DFT results

α-cristobalite SiO2(101) with a surface F concentration of 4.9 × 10¹⁴ atoms/cm², etch step (*O)3SiF + ClF3(g) → (*O)2SiF2 + *OClF2 (ClF3 breaking the Si-O back bond), 1.63 nm² supercell by r2SCAN+rVV10 (remark: charges from the smooth valence density) -> total Bader charge of the gas-derived atoms at the transition state -0.20 e